First-principles data

* the reaction SiF2N(CH3)2* → N(CH3)2* + SiF2* on Si-terminated MnP-type RhSi(011) (axes b < a < c): harmonic transition-state theory on RPBE//rev-vdW-DF2 log10 of the forward rate coefficient in s⁻¹ at 200 °C 8.9, log10 of the forward rate coefficient in s⁻¹ at 300 °C 9.7, log10 of the forward rate coefficient in s⁻¹ at 400 °C 10.2, log₁₀(k_−1/s⁻¹), reverse step, per site with θ = 1 for each reacting adsorbate, T = 300 °C 9.2
* the reaction Ru(acac)2(CO)2* → Ru(CH3C(O)CHC(CH2)O)(acac)(CO)2* + H* on Ru(0001) precovered with 15.7 Si per nm², 1.59 nm² cell, acac: acetylacetonate: harmonic transition-state theory on r2SCAN+rVV10//rev-vdW-DF2 (remark: the same calculation in rev-vdW-DF2 missed its lab check on clean surfaces' barriers; the search may have missed a lower arrangement of the layer; the barrier may be too low, as DFT didn't follow the whole path) log10 of the forward rate coefficient in s⁻¹ at 200 °C 8.9, log10 of the forward rate coefficient in s⁻¹ at 300 °C 9.4, log10 of the forward rate coefficient in s⁻¹ at 400 °C 9.7, log10 of the reactive sticking coefficient at 300 °C -2.0
* the reaction SiI2CH3* → SiICH3* + I* on Si-terminated TiSi(210) (axes b < c < a): harmonic transition-state theory on r2SCAN+rVV10//rev-vdW-DF2 (remark: the same calculation in rev-vdW-DF2 missed its lab check on barriers) log10 of the forward rate coefficient in s⁻¹ at 200 °C 12.1, log10 of the forward rate coefficient in s⁻¹ at 300 °C 12.2, log10 of the forward rate coefficient in s⁻¹ at 400 °C 12.3, log₁₀(k_−1/s⁻¹), reverse step, per site with θ = 1 for each reacting adsorbate, T = 300 °C 12.3
* reaction TiHCpCl2* → TiCpCl2* + H* on Al-terminated Al3Ti(110): harmonic transition-state theory on rev-vdW-DF2 (remark: this method missed its lab check on barriers) log10 of the forward rate coefficient in s⁻¹ at 200 °C 7.9, log10 of the forward rate coefficient in s⁻¹ at 300 °C 8.8, log10 of the forward rate coefficient in s⁻¹ at 400 °C 9.5, log₁₀(k_−1/s⁻¹), reverse step, per site with θ = 1 for each reacting adsorbate, T = 300 °C 9.9
* reaction Pt(Cp)* → Pt* + (Cp)* on Si-terminated PtSi(011) (axes b < a < c): harmonic transition-state theory on rev-vdW-DF2 (remark: this method missed its lab check on barriers; the saddle has no imaginary mode on a rigid slab) log10 of the forward rate coefficient in s⁻¹ at 200 °C 5.7, log10 of the forward rate coefficient in s⁻¹ at 300 °C 7.1, log10 of the forward rate coefficient in s⁻¹ at 400 °C 8.2, log₁₀(k_−1/s⁻¹), reverse step, per site with θ = 1 for each reacting adsorbate, T = 300 °C 10.7
* *Ti(NH)I<sub>2</sub> + *H → *Ti(NH)I + *HI on the mixed N/Ti-terminated TiN(100) surface: harmonic transition-state theory on r2SCAN+rVV10//rev-vdW-DF2 (remark: the same calculation in rev-vdW-DF2 missed its lab check on barriers; only an estimate, as no saddle converged) base-10 logarithm of the per-site forward rate constant in s⁻¹ at 200 °C and unit coverages -10.6, base-10 logarithm of the per-site forward rate constant in s⁻¹ at 300 °C and unit coverages -6.2, base-10 logarithm of the per-site forward rate constant in s⁻¹ at 400 °C and unit coverages -3.1, log₁₀(k_−1/s⁻¹), reverse step, per site with θ = 1 for each reacting adsorbate, T = 300 °C 13.1
* breakdown of Rh(CH3)Cl2 already adsorbed on rhodium (111) into RhCl2* and CH3*: harmonic transition-state theory on rev-vdW-DF2 (remark: this method missed its lab check on barriers) log10 of the forward rate coefficient in s⁻¹ at 200 °C 9.2, log10 of the forward rate coefficient in s⁻¹ at 300 °C 9.7, log10 of the forward rate coefficient in s⁻¹ at 400 °C 10.0, log₁₀(k_−1/s⁻¹), reverse step, per site with θ = 1 for each reacting adsorbate, T = 300 °C 8.2
* the reaction cyclo[C(CH2)CHCHCHCH]* → cyclo[C(CH)CHCHCHCH]* + H* on Ir(111): harmonic transition-state theory on r2SCAN+rVV10//rev-vdW-DF2 (remark: the same calculation in rev-vdW-DF2 missed its lab check on barriers) log10 of the forward rate coefficient in s⁻¹ at 200 °C 2.6, log10 of the forward rate coefficient in s⁻¹ at 300 °C 4.4, log10 of the forward rate coefficient in s⁻¹ at 400 °C 5.7, log₁₀(k_−1/s⁻¹), reverse step, per site with θ = 1 for each reacting adsorbate, T = 300 °C 8.0, log10 of the reactive sticking coefficient at 300 °C 0.0
* reaction Ni(cyclo[CCHCHCHCH])(NO)* → Ni(NO)* + cyclo[CCHCHCHCH]* on Ni/Si-terminated NiSi(111): harmonic transition-state theory on rev-vdW-DF2 (remark: this method missed its lab check on barriers) log10 of the forward rate coefficient in s⁻¹ at 200 °C 1.2, log10 of the forward rate coefficient in s⁻¹ at 300 °C 3.5, log10 of the forward rate coefficient in s⁻¹ at 400 °C 5.1, log₁₀(k_−1/s⁻¹), reverse step, per site with θ = 1 for each reacting adsorbate, T = 300 °C 1.6
* the reaction SiClF* → SiCl* + F* on Si-terminated tetragonal WSi2(112): harmonic transition-state theory on r2SCAN+rVV10//rev-vdW-DF2 (remark: the same calculation in rev-vdW-DF2 missed its lab check on barriers) log10 of the forward rate coefficient in s⁻¹ at 200 °C 3.6, log10 of the forward rate coefficient in s⁻¹ at 300 °C 5.2, log10 of the forward rate coefficient in s⁻¹ at 400 °C 6.4, log₁₀(k_−1/s⁻¹), reverse step, per site with θ = 1 for each reacting adsorbate, T = 300 °C 3.0
* reaction Ni(dmap)* + O* → Ni(CH3N(CH3)CH2C(CH3)O)* + OH* on Ni(111), dmap: 1-dimethylamino-2-propoxide: harmonic transition-state theory on rev-vdW-DF2 (remark: this method missed its lab check on barriers) base-10 logarithm of the per-site forward rate constant in s⁻¹ at 200 °C and unit coverages 2.5, base-10 logarithm of the per-site forward rate constant in s⁻¹ at 300 °C and unit coverages 4.4, base-10 logarithm of the per-site forward rate constant in s⁻¹ at 400 °C and unit coverages 5.8, log₁₀(k_−1/s⁻¹), reverse step, per site with θ = 1 for each reacting adsorbate, T = 300 °C 5.4
* dissociation of adsorbed Si<sub>2</sub>Cl<sub>6</sub> into SiCl<sub>2</sub>SiCl<sub>3</sub>* and Cl* on Si-terminated NiSi<sub>2</sub>(111): harmonic transition-state theory on rev-vdW-DF2 (remark: this method missed its lab check on barriers) log10 of the forward rate coefficient in s⁻¹ at 200 °C 5.7, log10 of the forward rate coefficient in s⁻¹ at 300 °C 6.9, log10 of the forward rate coefficient in s⁻¹ at 400 °C 7.7, log₁₀(k_−1/s⁻¹), reverse step, per site with θ = 1 for each reacting adsorbate, T = 300 °C -2.7, log10 of the reactive sticking coefficient at 300 °C -6.3
* Cl abstraction from Cp2ScCl* by Al(CH<sub>3</sub>)<sub>2</sub>Cl* yielding Cp2Sc* and Al(CH<sub>3</sub>)<sub>2</sub>Cl<sub>2</sub>* on the Al/Sc termination of Al<sub>3</sub>Sc(111): harmonic transition-state theory on rev-vdW-DF2 (remark: this method missed its lab check on barriers; the path may rise further; only an estimate, as no saddle converged; further bonds break past the saddle) base-10 logarithm of the per-site forward rate constant in s⁻¹ at 200 °C and unit coverages 9.0, base-10 logarithm of the per-site forward rate constant in s⁻¹ at 300 °C and unit coverages 9.6, base-10 logarithm of the per-site forward rate constant in s⁻¹ at 400 °C and unit coverages 10.1, log₁₀(k_−1/s⁻¹), reverse step, per site with θ = 1 for each reacting adsorbate, T = 300 °C 12.4
* AlH<sub>3</sub>Cl(ads) → AlH<sub>2</sub>Cl(ads) + H(ads) on Al-terminated θ-phase CuAl<sub>2</sub>(001): harmonic transition-state theory on r2SCAN+rVV10//rev-vdW-DF2 (remark: the same calculation in rev-vdW-DF2 missed its lab check on barriers) log10 of the forward rate coefficient in s⁻¹ at 200 °C 7.5, log10 of the forward rate coefficient in s⁻¹ at 300 °C 8.7, log10 of the forward rate coefficient in s⁻¹ at 400 °C 9.5, log₁₀(k_−1/s⁻¹), reverse step, per site with θ = 1 for each reacting adsorbate, T = 300 °C 10.7
* reaction of adsorbed MoF<sub>6</sub> with adsorbed H to produce adsorbed MoF<sub>5</sub> and HF on the Mo/N-terminated (001) surface of β-Mo<sub>2</sub>N: harmonic transition-state theory on RPBE//rev-vdW-DF2 (remark: the saddle has no imaginary mode on a rigid slab; a lower path, on which other bonds change too, may exist) base-10 logarithm of the per-site forward rate constant in s⁻¹ at 200 °C and unit coverages -4.5, base-10 logarithm of the per-site forward rate constant in s⁻¹ at 300 °C and unit coverages -1.9, base-10 logarithm of the per-site forward rate constant in s⁻¹ at 400 °C and unit coverages 0.0
* dissociation of adsorbed Ta(CH<sub>3</sub>)(NH<sub>2</sub>)Cl<sub>2</sub> to adsorbed Ta(NH<sub>2</sub>)Cl<sub>2</sub> and CH<sub>3</sub> on N-terminated ε-TaN(10-11): harmonic transition-state theory on RPBE//rev-vdW-DF2 (remark: the barrier may be too low, as DFT didn't follow the whole path) log10 of the forward rate coefficient in s⁻¹ at 200 °C 7.0, log10 of the forward rate coefficient in s⁻¹ at 300 °C 8.0, log10 of the forward rate coefficient in s⁻¹ at 400 °C 8.8, log₁₀(k_−1/s⁻¹), reverse step, per site with θ = 1 for each reacting adsorbate, T = 300 °C 1.1
* dissociation of adsorbed SiBr<sub>2</sub>I into SiBrI* and Br* on Si-terminated TaSi<sub>2</sub>(10-12): harmonic transition-state theory on optB88-vdW//rev-vdW-DF2 (remark: the same calculation in rev-vdW-DF2 missed its lab check on barriers) log10 of the forward rate coefficient in s⁻¹ at 200 °C 9.8, log10 of the forward rate coefficient in s⁻¹ at 300 °C 10.3, log10 of the forward rate coefficient in s⁻¹ at 400 °C 10.7, log₁₀(k_−1/s⁻¹), reverse step, per site with θ = 1 for each reacting adsorbate, T = 300 °C 8.7
* CHNH<sub>2</sub>* → NH<sub>2</sub>* + CH* on Al/Rh-terminated RhAl(110): harmonic transition-state theory on r2SCAN+rVV10//rev-vdW-DF2 (remark: the same calculation in rev-vdW-DF2 missed its lab check on barriers) log10 of the forward rate coefficient in s⁻¹ at 200 °C 3.1, log10 of the forward rate coefficient in s⁻¹ at 300 °C 4.8, log10 of the forward rate coefficient in s⁻¹ at 400 °C 6.0, log₁₀(k_−1/s⁻¹), reverse step, per site with θ = 1 for each reacting adsorbate, T = 300 °C 4.5
* Al–CH<sub>3</sub> bond cleavage in adsorbed Al(CH<sub>3</sub>), giving Al* + CH<sub>3</sub>*, on Al/Ni-terminated NiAl(110): harmonic transition-state theory on optB88-vdW//rev-vdW-DF2 (remark: the same calculation in rev-vdW-DF2 missed its lab check on barriers) log10 of the forward rate coefficient in s⁻¹ at 200 °C -3.3, log10 of the forward rate coefficient in s⁻¹ at 300 °C -0.6, log10 of the forward rate coefficient in s⁻¹ at 400 °C 1.3, log₁₀(k_−1/s⁻¹), reverse step, per site with θ = 1 for each reacting adsorbate, T = 300 °C 12.0
* dissociation step *cyclo[CH<sub>2</sub>CH<sub>2</sub>CHCHCH] → *CpH + *H on the (100) surface of CoSi (Co/Si-terminated): harmonic transition-state theory on r2SCAN+rVV10//rev-vdW-DF2 (remark: the same calculation in rev-vdW-DF2 missed its lab check on barriers; the slab's lower magnetic state isn't used) log10 of the forward rate coefficient in s⁻¹ at 200 °C 4.2, log10 of the forward rate coefficient in s⁻¹ at 300 °C 5.6, log10 of the forward rate coefficient in s⁻¹ at 400 °C 6.7, log₁₀(k_−1/s⁻¹), reverse step, per site with θ = 1 for each reacting adsorbate, T = 300 °C 8.6
* CH<sub>3</sub>CHI* → CH<sub>3</sub>CH* + I* on Cu(111): harmonic transition-state theory on r2SCAN+rVV10//rev-vdW-DF2 (remark: the same calculation in rev-vdW-DF2 missed its lab check on barriers) log10 of the forward rate coefficient in s⁻¹ at 200 °C 12.4, log10 of the forward rate coefficient in s⁻¹ at 300 °C 12.5, log10 of the forward rate coefficient in s⁻¹ at 400 °C 12.5, log₁₀(k_−1/s⁻¹), reverse step, per site with θ = 1 for each reacting adsorbate, T = 300 °C 3.7
* the reaction Mo(EtCp)* + O* → Mo(cyclo[C(CHCH3)CHCHCHCH])* + OH* on Mo(110): harmonic transition-state theory on r2SCAN+rVV10//rev-vdW-DF2 (remark: the same calculation in rev-vdW-DF2 missed its lab check on barriers; the barrier may be too low, as DFT didn't follow the whole path) base-10 logarithm of the per-site forward rate constant in s⁻¹ at 200 °C and unit coverages -4.2, base-10 logarithm of the per-site forward rate constant in s⁻¹ at 300 °C and unit coverages -1.3, base-10 logarithm of the per-site forward rate constant in s⁻¹ at 400 °C and unit coverages 0.7, log₁₀(k_−1/s⁻¹), reverse step, per site with θ = 1 for each reacting adsorbate, T = 300 °C 2.5
* reaction AlH3(N(CH3)3)* → AlH2(N(CH3)3)* + H* on Al-terminated RuAl(100) precovered with 14.9 Al per nm², 1.07 nm² surface supercell: harmonic transition-state theory on r2SCAN+rVV10//rev-vdW-DF2 (remark: the same calculation in rev-vdW-DF2 missed its lab check on clean surfaces' barriers; a bond is so stretched that an adsorbate may be little more than its pieces; an adsorbed state may be short-lived; the layer is metastable; may be too fast, as any rise to the separated fragments isn't counted) log10 of the forward rate coefficient in s⁻¹ at 200 °C 12.3, log10 of the forward rate coefficient in s⁻¹ at 300 °C 12.2, log10 of the forward rate coefficient in s⁻¹ at 400 °C 12.2
* *CH<sub>3</sub>NH<sub>2</sub> → *CH<sub>3</sub>NH + *H on C54-TiSi<sub>2</sub>(111) (Si-terminated): harmonic transition-state theory on optB88-vdW//rev-vdW-DF2 (remark: the same calculation in rev-vdW-DF2 missed its lab check on barriers) log10 of the forward rate coefficient in s⁻¹ at 200 °C 5.5, log10 of the forward rate coefficient in s⁻¹ at 300 °C 6.7, log10 of the forward rate coefficient in s⁻¹ at 400 °C 7.6, log₁₀(k_−1/s⁻¹), reverse step, per site with θ = 1 for each reacting adsorbate, T = 300 °C 2.7, log10 of the reactive sticking coefficient at 300 °C -3.3
* reaction H2O* + O* → 2 OH* on Si-terminated hexagonal MoSi2(10-11): harmonic transition-state theory on rev-vdW-DF2 (remark: this method missed its lab check on barriers) base-10 logarithm of the per-site forward rate constant in s⁻¹ at 200 °C and unit coverages 12.2, base-10 logarithm of the per-site forward rate constant in s⁻¹ at 300 °C and unit coverages 12.2, base-10 logarithm of the per-site forward rate constant in s⁻¹ at 400 °C and unit coverages 12.2, log₁₀(k_−1/s⁻¹), reverse step, per site with θ = 1 for each reacting adsorbate, T = 300 °C 5.2
* the reaction SiClI3* → SiClI2* + I* on Si-terminated Mo3Si(110): harmonic transition-state theory on optB88-vdW//rev-vdW-DF2 (remark: the same calculation in rev-vdW-DF2 missed its lab check on barriers; the barrier may be too low, as DFT didn't follow the whole path) log10 of the forward rate coefficient in s⁻¹ at 200 °C 11.0, log10 of the forward rate coefficient in s⁻¹ at 300 °C 11.3, log10 of the forward rate coefficient in s⁻¹ at 400 °C 11.5, log₁₀(k_−1/s⁻¹), reverse step, per site with θ = 1 for each reacting adsorbate, T = 300 °C 5.9, log10 of the reactive sticking coefficient at 300 °C 0.0
* NH<sub>3</sub>* → NH<sub>2</sub>* + H* on Al/Ir-terminated IrAl(110): harmonic transition-state theory on rev-vdW-DF2 (remark: this method missed its lab check on barriers) log10 of the forward rate coefficient in s⁻¹ at 200 °C 3.3, log10 of the forward rate coefficient in s⁻¹ at 300 °C 4.9, log10 of the forward rate coefficient in s⁻¹ at 400 °C 6.1, log₁₀(k_−1/s⁻¹), reverse step, per site with θ = 1 for each reacting adsorbate, T = 300 °C 2.5, log10 of the reactive sticking coefficient at 300 °C -3.1
* reaction C2* → 2 C* on Ru/Si-terminated CsCl-type RuSi(110): harmonic transition-state theory on optB88-vdW//rev-vdW-DF2 (remark: the same calculation in rev-vdW-DF2 missed its lab check on barriers; the surface itself rearranges; only an estimate, as no saddle converged) log10 of the forward rate coefficient in s⁻¹ at 200 °C -1.0, log10 of the forward rate coefficient in s⁻¹ at 300 °C 1.4, log10 of the forward rate coefficient in s⁻¹ at 400 °C 3.1, log₁₀(k_−1/s⁻¹), reverse step, per site with θ = 1 for each reacting adsorbate, T = 300 °C 2.9
* N(CH<sub>3</sub>)<sub>3</sub>* → CH<sub>3</sub>N(CH<sub>2</sub>)CH<sub>3</sub>* + H* on Al/Co-terminated CoAl(110): harmonic transition-state theory on r2SCAN+rVV10//rev-vdW-DF2 (remark: the same calculation in rev-vdW-DF2 missed its lab check on barriers; the slab's lower magnetic state isn't used) log10 of the forward rate coefficient in s⁻¹ at 200 °C 8.9, log10 of the forward rate coefficient in s⁻¹ at 300 °C 9.5, log10 of the forward rate coefficient in s⁻¹ at 400 °C 10.0, log₁₀(k_−1/s⁻¹), reverse step, per site with θ = 1 for each reacting adsorbate, T = 300 °C 2.9, log10 of the reactive sticking coefficient at 300 °C -0.1
* reaction CH<sub>4</sub>(a) → CH<sub>3</sub>(a) + H(a) on IrSi(011), Si termination, b < a < c axis convention: harmonic transition-state theory on r2SCAN+rVV10//rev-vdW-DF2 (remark: the same calculation in rev-vdW-DF2 missed its lab check on barriers) log10 of the forward rate coefficient in s⁻¹ at 200 °C 1.4, log10 of the forward rate coefficient in s⁻¹ at 300 °C 2.9, log10 of the forward rate coefficient in s⁻¹ at 400 °C 4.0, log₁₀(k_−1/s⁻¹), reverse step, per site with θ = 1 for each reacting adsorbate, T = 300 °C -1.3, log10 of the reactive sticking coefficient at 300 °C -8.0
* the reaction CNCO* → CN* + CO* on Co(0001): harmonic transition-state theory on r2SCAN+rVV10//rev-vdW-DF2 (remark: the same calculation in rev-vdW-DF2 missed its lab check on barriers) log10 of the forward rate coefficient in s⁻¹ at 200 °C 12.1, log10 of the forward rate coefficient in s⁻¹ at 300 °C 12.1, log10 of the forward rate coefficient in s⁻¹ at 400 °C 12.2, log₁₀(k_−1/s⁻¹), reverse step, per site with θ = 1 for each reacting adsorbate, T = 300 °C -0.5
* Ta(CO)<sub>3</sub>(ads) → Ta(CO)<sub>2</sub>(ads) + CO(ads) on Al<sub>3</sub>Ta(110) with Al termination: harmonic transition-state theory on RPBE//rev-vdW-DF2 log10 of the forward rate coefficient in s⁻¹ at 200 °C -3.8, log10 of the forward rate coefficient in s⁻¹ at 300 °C -0.9, log10 of the forward rate coefficient in s⁻¹ at 400 °C 1.1, log₁₀(k_−1/s⁻¹), reverse step, per site with θ = 1 for each reacting adsorbate, T = 300 °C 7.6